crystal & case & method & remark & result \\
\hline
gaseous dichlorodioxotungsten (WO2Cl2) & W atom (bonded to 2 O and 2 Cl), molecule in vacuo & all-electron r²SCAN ΔSCF on r²SCAN+rVV10 geometries & its lab check passed, but lacked some of these elements; less sure for a transition metal in a compound & core-level W 4f7/2 binding-energy shift (relative to W bonded to 6 F in gaseous WF6) -3.40 eV \\
uncovered, distorted (100) face of TaN in its cubic phase & W atom (bonded to 4 N, and to N of the surface) of intact adsorbed W(NtBu)2(NMe2)2, surface coverage 0.65 nm⁻² & RPBE ΔSCF on r²SCAN+rVV10 geometries & not checked against measurements; the thin slab distorts; the surface is metastable, as it has a lower form; the slab is probably too thin, so it may be 0.4 eV off; at best metastable, as a reacted form is lower; a bond of the surface opens; less sure for a transition metal in a compound & core-level W 4f7/2 binding-energy shift (relative to W bonded to 4 N in gaseous W(NtBu)2(NMe2)2, after adding the adsorbate-free surface's work function) -1.98 eV \\
pristine Rh(111) & W atom (in Cl4W; bonded to 4 Cl, and to 3 Rh of the surface) of the adsorbed product of the step WCl5 → WCl4* + Cl*, surface coverage 1.01 nm⁻² & PBEsol ΔSCF on r²SCAN+rVV10 geometries & not checked against measurements; the product may have lower forms; less sure for a transition metal in a compound & core-level W 4f7/2 binding-energy shift (relative to W bonded to 6 F in gaseous WF6, after adding the adsorbate-free surface's work function) -7.46 eV \\
bare Si(100), with buckled dimers (p(2×2)) & W atom (in Cl3W; bonded to 3 Cl, and to 4 Si of the surface) of reacted WCl5 (split into Cl3W (on Si) and 2 × Cl (on Si)), coverage 0.85 per nm² & HSE06 ΔSCF on r²SCAN+rVV10 geometries & not checked against measurements; other products may be lower; less sure, as electrons probably drifted into a level that the hole pulls down; about the mean of a spin-split line; less sure for a transition metal in a compound & core-level W 4f7/2 binding-energy shift (relative to W bonded to 6 F in gaseous WF6) -8.85 eV \\
hydroxylated α-cristobalite SiO$_{2}$(101) (single silanols, 4.9 OH/nm²) & W atom (in Cl2H2O2W; bonded to 2 O and 2 Cl, and to 2 O of the surface) of the adsorbed product of the step O-WCl3(OH)* + H2O → O-WCl2(OH)2* + HCl (earlier: WCl5 binds at O-H and loses Cl as HCl, then H2O replaces the grafted group's Cl with OH, releasing HCl), surface coverage 0.61 nm⁻² & PBEsol ΔSCF on r²SCAN+rVV10 geometries & not checked against measurements; the product may have lower forms; about the mean of a spin-split line; less sure for a transition metal in a compound & core-level W 4f7/2 binding-energy shift (relative to W bonded to 6 F in gaseous WF6) -4.60 eV \\
(111)-oriented TiN with one NH on every N site of the next growth layer & W atom (in F5W; bonded to 5 F, and to N of the surface) of the adsorbed product of the step N-H* + WF6 → N-WF5* + HF, surface coverage 1.08 nm⁻² & r²SCAN ΔSCF on r²SCAN+rVV10 geometries & not checked against measurements; an idealized termination; the product may have lower forms; less sure for a transition metal in a compound & core-level W 4f7/2 binding-energy shift (relative to W bonded to 6 F in gaseous WF6, after adding the adsorbate-free surface's work function) -8.95 eV; initial-state part of the W 4f7/2 shift (relative to W bonded to 6 F in gaseous WF6, after adding the adsorbate-free surface's work function) -4.27 eV; final-state (screening) part of the W 4f7/2 shift (relative to W bonded to 6 F in gaseous WF6, after adding the adsorbate-free surface's work function) -4.68 eV \\